First-principles data

the transition state in the aqueous oxidation of the Si-H bond of SiH(SiH3)2-H (a cluster model of silicon) by H2SO5, 3 further explicit waters, etchant at 1 mol/L, its parts already together, one-step oxidation; at this point: Si-O forms, H-O forms, Si-H breaks, O-O breaks and H transfer
functional: B3LYP-D4/C-PCM
Si-H distance (bond to the leaving group): 1.586 Å
magnitude of the imaginary frequency: 774 cm-1
Si-O distance (forming bond): 2.945 Å
angle between the forming bond and the bond to the leaving group: 6 degrees

SiH(CH$_{3}$)$_{3}$ + HCl → SiCl(CH$_{3}$)$_{3}$ + H$_{2}$ protolysis transition state in the gas phase, singlet pathway
functional: ωB97X-D3(BJ)
Si-H distance (breaking bond): 1.77 Å
Si-H Mayer bond order (breaking bond): 0.35
H-Cl distance (breaking bond): 1.80 Å
H-Cl Mayer bond order (breaking bond): 0.22
Si-Cl distance (forming bond): 2.63 Å
Si-Cl Mayer bond order (forming bond): 0.49

gaseous SiH4, name: silane
functional: ωB97X-D3(BJ)
Si-H distance (center to ligand): 1.482 Å
H-Si-H angle: 109 degrees

the intermediate in the aqueous cleavage of the Si-H bond of Si(OH)-H on an edge of a ten-atom cage cut from silicon and capped with H, as on a (100) face (a cluster model of silicon) by F⁻, 3 further explicit waters, etchant at 1 mol/L, associative path; at this point: adduct
functional: B3LYP-D4/C-PCM
Si-H distance (bond to the leaving group): 1.497 Å
Si-F distance (new bond): 1.746 Å
angle between the new bond and the bond to the leaving group: 90 degrees

the transition state in the aqueous cleavage of the Si-H bond of SiH(SiH3)2-H (a cluster model of silicon) by HCl, 3 further explicit waters, etchant at 1 mol/L, its parts already together, direct path with no adduct; at this point: Si-Cl forms, Si-H breaks and 2 H transfers
functional: B3LYP-D4/C-PCM
Si-H distance (bond to the leaving group): 1.720 Å
magnitude of the imaginary frequency: 721 cm-1
Si-Cl distance (forming bond): 2.445 Å
angle between the forming bond and the bond to the leaving group: 178 degrees

the transition state of the gas-phase oxidative addition Ru(C2H5)Cp(CO) + SiH2Cl2 → RuH(SiHCl2)(C2H5)Cp(CO), singlet path
functional: ωB97X-D3(BJ)
Si-H distance (breaking bond): 1.47 Å
Si-H Mayer bond order (breaking bond): 0.88
Ru-Si distance (forming bond): 3.40 Å
Ru-Si Mayer bond order (forming bond): 0.08
Ru-H distance (forming bond): 2.60 Å
Ru-H Mayer bond order (forming bond): 0.05

second transition state in the aqueous cleavage of the Si-H bond of Si(SiH3)(CH3)(OH)-H (a cluster model of silicon with carbon) by water, 3 further explicit waters, in pure water, associative path; at this point: Si-H breaks and 2 H transfers
functional: B3LYP-D4/C-PCM
Si-H distance (bond to the leaving group): 1.686 Å
magnitude of the imaginary frequency: 635 cm-1

transition state in the aqueous oxidation of the Si-H bond of SiH(SiH3)2-H (a cluster model of silicon) by H2O2 with H3O⁺, 3 further explicit waters, etchant at 1 mol/L, its parts already together, one-step oxidation; at this point: Si-O forms, H-O forms, Si-H breaks, O-O breaks and 2 H transfers
functional: B3LYP-D4/C-PCM
Si-H distance (bond to the leaving group): 1.579 Å
magnitude of the imaginary frequency: 802 cm-1
Si-O distance (forming bond): 2.901 Å
angle between the forming bond and the bond to the leaving group: 14 degrees

post-reaction complex of the ligand exchange SiHCl$_{3}$ + AlI$_{3}$ → SiCl$_{3}$I + AlHI$_{2}$ in the gas phase, singlet state
functional: ωB97X-D3(BJ)
Si-H distance (bond that the reaction breaks): 1.77 Å
Si-H Mayer bond order (bond that the reaction breaks): 0.39
Al-I distance (bond that the reaction breaks): 2.61 Å
Al-I Mayer bond order (bond that the reaction breaks): 0.66
Si-I distance (bond that the reaction forms): 2.53 Å
Si-I Mayer bond order (bond that the reaction forms): 0.90

transition state in the aqueous cleavage of the Si-H bond of SiH(SiH3)2-H (a cluster model of silicon) by acid hydrolysis with H3O⁺, 3 further explicit waters, etchant at 1 mol/L, direct path with no adduct; at this point: Si-O forms, Si-H breaks and 2 H transfers
functional: B3LYP-D4/C-PCM
Si-H distance (bond to the leaving group): 1.738 Å
magnitude of the imaginary frequency: 718 cm-1
Si-O distance (forming bond): 2.020 Å
angle between the forming bond and the bond to the leaving group: 174 degrees

first transition state in the aqueous oxidation of the Si-H bond of Si(OH)F2-H by HO2⁻, 3 further explicit waters, etchant at 1 mol/L, multistep oxidation; at this point: Si-O forms
functional: B3LYP-D4/C-PCM
remark: the vibrations don't confirm a saddle
Si-H distance (bond to the leaving group): 1.461 Å
magnitude of the imaginary frequency: 27 cm-1
Si-O distance (forming bond): 3.370 Å
angle between the forming bond and the bond to the leaving group: 71 degrees

saddle point for gas-phase formation of CH$_{3}$Si(CH$_{3}$)$_{2}$SiH$_{2}$Cl from SiH(CH$_{3}$)$_{3}$ and SiHCl by insertion, singlet pathway
functional: ωB97X-D3(BJ)
Si-H distance (breaking bond): 1.78 Å
Si-H Mayer bond order (breaking bond): 0.34
Si-Si distance (forming bond): 2.41 Å
Si-Si Mayer bond order (forming bond): 0.71
Si-H distance (forming bond): 1.63 Å
Si-H Mayer bond order (forming bond): 0.59

third transition state in the aqueous cleavage of the Si-H bond of Si(SiH3)3-H (a cluster model of silicon) by OH⁻ with N(CH3)4⁺, 3 further explicit waters, etchant at 1 mol/L, its parts already together, associative path; at this point: 2 H transfers
functional: B3LYP-D4/C-PCM
Si-H distance (bond to the leaving group): 3.721 Å
magnitude of the imaginary frequency: 1390 cm-1

transition state in the aqueous cleavage of the Si-H bond of Si(SiH3)3-H (a cluster model of silicon) by acid hydrolysis with H3O⁺, 3 further explicit waters, etchant at 1 mol/L, direct path with no adduct; at this point: Si-O forms, Si-H breaks and 3 H transfers
functional: B3LYP-D4/C-PCM
Si-H distance (bond to the leaving group): 1.777 Å
magnitude of the imaginary frequency: 559 cm-1
Si-O distance (forming bond): 2.012 Å
angle between the forming bond and the bond to the leaving group: 175 degrees

gaseous SiH(OSiH3)⁻, doublet, anion of: hydrido(siloxo)silicon
functional: ωB97X-D3(BJ)
Si-H distance (center to ligand): 1.566 Å
Si-O distance (center to ligand): 1.768 Å
H-Si-O angle (at the central atom): 95 degrees

second transition state in the aqueous oxidation of the Si-H bond of Si(OH)F2-H by peracetic acid, 3 further explicit waters, etchant at 1 mol/L, multistep oxidation; at this point: H transfer
functional: B3LYP-D4/C-PCM
Si-H distance (bond to the leaving group): 1.474 Å
magnitude of the imaginary frequency: 474 cm-1